DFT results

Ag4ICl3 in Pm-3m | GFN1-xTB (tight binding) | compression modulus: 58 GPa